Ga$_6$PAs$_5$ [Cm, No. 8], (010) in-plane biaxial strain of -2% / r²SCAN / calculated smallest direct gap 1.216 eV